ωB97X-D3(BJ) gives the vapor-phase conversion of RuCl4 and CH3 into RuCl3 and CH3Cl by an abstraction mechanism a net atomic charge of Ru in the first product by Hirshfeld partitioning of 0.49 e, a length of the newly formed C–Cl bond in the second product of 1.77 Å, a Mayer bond order of the new C-Cl bond in the second product of 0.97 and a q(C) (Hirshfeld, second product) of -0.08 e.